Calculated properties

Crystal	Symmetry	Case	Theory	Lowest direct HSE06+G0W0 bandgap [eV]	Excess of the smallest direct quasiparticle bandgap over the fundamental one in one-shot GW from HSE06 [eV]	measured
K₃O(OH)	R3c	start: HSE06	G0W0 from HSE06	4.48	0.00	-
Cs2PbO2	P-1	-	G0W0 from HSE06	3.68	0.00	-
Li₆NBr₃	I4/m	-	G0W0 from HSE06	4.73	0.12	-
CdSiAs₂	Pna2₁	start: HSE06	G0W0 from HSE06	1.88	0.00	CdSiAs2 (chalcopyrite, I-42d): band gap = 1.55 eV
Ba₅(Se₃)(HF₂)₂F₆	P1	start: HSE06	G0W0 from HSE06	3.59	0.10	-
Sc₂AlO₃N	R3m	start: HSE06	G0W0 from HSE06	5.29	0.88	-
Rb₃SeS₂	P31m	start: HSE06	G0W0 from HSE06	4.06	0.24	-